| Formula | Space group | Case | Theory | Remark | Result |
|---|---|---|---|---|---|
| PtSn4 | Ccce | - | HSE06 | - | electronic density of states near the Fermi level (within about 0.2 eV) 0.238 states/eV per atom |
| fcc NpH2 | - | +0.8% biaxial strain parallel to (001) | r2SCAN+SOC | not the ground state | net spin moment 1.1 μ_B/atom |
| La2SnBr2 | P-3m1 | - | rev-vdW-DF2 | - | lowest zone-center optical phonon frequency (negative if imaginary) 66.39 1/cm |
| Sr3ZrTi2O9 | Cmmm | external pressure of 6 GPa | r²SCAN | - | hole effective mass mh* harmonically averaged over directions 1.327 m₀ |
| InGa7Te3Se5 | P3m1 | -1.5% biaxial strain parallel to (0001) | r2SCAN50 | - | theoretical energy band gap 3.1 eV |
| Mo3Au2 | I4/mmm | keeping the Nb3Au2 lattice | PBEsol | - | electronic density of states near the Fermi level (within about 0.2 eV) 0.769 states/eV per atom; G_VRH 50.62 GPa; polycrystalline Young's modulus (Hill) 133.9 GPa; elastic tensor component C11 167.0 GPa; elastic tensor component C12 125.6 GPa; elastic tensor component C13 92.73 GPa |
| Nd2Co2Al | Immm | at 20 GPa | PBEsol | - | longest Co–X distance (X = first-shell neighbor) 2.781 Å; relative change in volume ΔV/V0 -16.07 % |
| Ti4AlGeC2 | P-6m2 | - | LDA | - | electronic density of states near the Fermi level (within about 0.2 eV) 0.397 states/eV per atom |
| CrNi4 | I4/m | - | MACE-MPA-0 (machine-learned potential) | - | G_VRH 99.92 GPa; polycrystalline Young's modulus (Hill) 257.8 GPa; elastic tensor component C11 312.3 GPa; elastic tensor component C12 134.4 GPa; elastic tensor component C13 165.5 GPa; elastic tensor component C33 285.4 GPa |
| WAl8 | I4/mmm | - | rev-vdW-DF2 | - | electronic density of states near the Fermi level (within about 0.2 eV) 0.495 states/eV per atom |
| Sr4Zr4O11 | Amm2 | - | r²SCAN | - | V/N 15 Å³/atom |
| ZrSnSSe3 | Cm | - | r2SCAN+D3(BJ) | - | V/N 26 Å³/atom |